Simulation summary

Calculations on a (010) slab of GaIn2P2Sb (Cm, No. 8) (6.3 Å thick film) with HSE12s (remark: doubtful: it includes the strain energy of another functional's geometry) yield a surface energy of 0.61 J m⁻². With r2SCAN, we obtain for a (110) slab of Ag2Br4Pb (C2/m, No. 12) (12.7 Å thick film) a surface energy of 0.16 J m⁻². Calculations on a (001) slab of GeSc2 (P4/nmm, No. 129) (14.8 Å thick film) with r²SCAN+rVV10 yield a surface energy of 1.15 J m⁻². With r2SCAN, we obtain for the (101) surface of K2SCl4Br2 (I4/m) (11.3 Å film) a surface energy of 0.09 J m⁻². Calculations on a (100) slab of Be2N2Sr (I4/mcm, No. 140) (11.2 Å thick film) with revTPSS (remark: doubtful: it includes the strain energy of another functional's geometry) yield a surface energy of 2.19 J m⁻². Calculations on a (001) slab of Pd4Si2Sr (P4_2/mnm, No. 136) (9.4 Å thick film) with PET-OMAD-S (machine-learned potential) yield a surface energy of 1.46 J m⁻². With MACE-MPA-0 (machine-learned potential), we obtain for the (100) surface of MgPt5Al2 (I4/mmm) (4.0 Å film) a surface energy of 1.51 J m⁻². With LDA, we obtain for a (100) slab of AgBiCl6Rb2 (I4/m, No. 87) (7.3 Å thick film) (remark: doubtful: it includes the strain energy of another functional's geometry) a surface energy of 0.31 J m⁻². With rMS-RPBEl, we obtain for a (010) slab of In3S6Sb (P2_1/m, No. 11) (7.7 Å thick film) (remark: doubtful: it includes the strain energy of another functional's geometry) a surface energy of 0.12 J m⁻². With LDA, we obtain for a (110) slab of AsBaCaCdP (Cmc2_1, No. 36) (12.7 Å thick film) (remark: doubtful: it includes the strain energy of another functional's geometry) a surface energy of 0.95 J m⁻². With rigid-ion Morse (force field), we obtain for a (10-10) slab of 2H-AlCuO2 (P6_3/mmc, No. 194) (7.4 Å thick film) a surface energy of 1.21 J m⁻². Calculations on a (110) slab of CoGeMgRu (F-43m, No. 216) (18.8 Å thick film) with r²SCAN+rVV10 yield a surface energy of 1.99 J m⁻².